Simulation summary

compound  space group  case  theory  remark  result
tetragonal scheelite BiVO₄  I4₁/a  -  DFT-LDA  -  formation energy -2.13 eV/atom
Mg₄ZnO₅  I4/mmm  -1.2% biaxial strain in the (001) plane  HSE  -  theoretical band gap 4.65 eV
Li₃Tl  Fm3̄m  at 3 GPa  r²SCAN  -  density of states within about 0.2 eV of the Fermi level 0.341 states/eV per atom; mean Fermi velocity 9.491 10⁵ m/s
GaAl6Sb7  I-4m2  -  r2SCAN+rVV10  -  electron effective mass 0.23 m_e
YNi₂GeAs  I4mm  on the lattice of YNi2GeP  r²SCAN  -  density of states within about 0.2 eV of the Fermi level 0.414 states/eV per atom
V₂CO  R3m  -  revTPSS  -  volume 9.0 Å³/atom
CuAl3P2Se2  P-4m2  -  DFT-LDA  doubtful  electron effective mass 0.40 m_e
ReB  Pnma  -  SevenNet-0 (machine-learned potential)  -  lowest optical phonon at the zone centre (negative if imaginary) 49.83 cm⁻¹
Ta₃Cr  Immm  on the lattice of V3Cr  HISS  doubtful: it relaxed to a cell whose proportions differ from the given one's by over 8%  theoretical band gap 0.00 eV
zinc blende BeS  -  at 3 GPa  r²SCAN  without LO-TO splitting  highest zone-center phonon 588 cm-1
MnO  Cmc2₁  -  HSE  -  longest distance from Mn to its first shell of neighbours 2.050 Å
Ru2Ni4AlGe5  I4/mmm  -  r2SCAN+rVV10  -  volume 12.6 Å³/atom
C49 TiSi₂  -  -  r²SCAN  -  density of states within about 0.2 eV of the Fermi level 0.245 states/eV per atom
HgZn₃Se₂Te₂  Pm  -  BEEF-vdW  -  formation energy -0.44 eV/atom
KLa₂TaS₄O₂  P1̄  -  MACE-MPA-0 (machine-learned potential)  -  volume 23.2 Å³/atom
LaScSbTe  R3m  -  GGA-PBEsol  -  resistivity times mean free path, ρλ (mean over directions) 19.83 10⁻¹⁶ Ω m²; resistivity times mean free path, ρλ (in the basal plane) 21.35 10⁻¹⁶ Ω m²; resistivity times mean free path, ρλ (along c) 17.36 10⁻¹⁶ Ω m²; Poisson's ratio (Hill average) 0.280; longitudinal speed of sound in a polycrystal 4.147 km/s; transverse speed of sound in a polycrystal 2.292 km/s
In3GaP4  P3m1  -  PET-OMat-S (machine-learned potential)  -  mean lattice thermal conductivity at 300 K 34.16 W/(m K); lattice thermal conductivity across the c axis at 300 K 35.43 W/(m K); lattice thermal conductivity along the c axis at 300 K 31.64 W/(m K); mean lattice thermal conductivity at 300 K with a single isotope of each element 34.53 W/(m K)
KRbH₂F₄  I422  at 8 GPa  PBE0  -  volume 12.4 Å³/atom
NbMoCN  R3m  at 2.5 GPa  PET-OMAD-S (machine-learned potential)  -  volume 10.4 Å³/atom
Ca₃MgTe₄  Pm3̄m  -  r²SCAN  -  electron effective mass 0.17 m_e
AlP  I4mm  -  DFT-LDA  -  volume 17.0 Å³/atom
2H-SnS2  P-3m1  -1.6% biaxial strain in the (10-10) plane  r2SCAN+rVV10  -  energy relative to the unstrained cell 3.771 meV/atom; mean in-plane stress, positive in tension -1.491 GPa
Y₂SH₄  R3̄m  -  r2SCAN+D3(BJ)  without LO-TO splitting  highest zone-center phonon 1283 cm-1
AgZrZnSn  Pmmm  -  SOGGA  -  density of states within about 0.2 eV of the Fermi level 0.334 states/eV per atom; mean Fermi velocity 6.488 10⁵ m/s